Calculated properties

HSE12 run on trigonal Ti2CeO6 (space group P-31m), (11-20) facet, 7.6 Å thick film finished: CBM depth below vacuum = 4.04 eV
r2SCAN run on monoclinic GaAlSr4Te8 (space group Pm) finished: ρ = 5.095 g cm⁻³, mean nearest-neighbor separation = 2.830 angstrom, lattice constant a = 8.017 angstrom, unit-cell parameter b = 6.657 angstrom, c = 9.377 angstrom, interaxial angle β in the conventional cell = 107.0 deg
HSEsol run on SrAlSiH (space group P3m1), (11-20) surface, 16.8 Å film (remark: doubtful: it includes the strain energy of another functional's geometry) finished: surface energy σ = 1.06 J/m²
HSE06 run on RhRu5, (100)-oriented slab, ~12 Å thick ({10-11} of the parent hexagonal lattice), outermost Ru replaced by Ag finished: theoretical band gap = 0.00 eV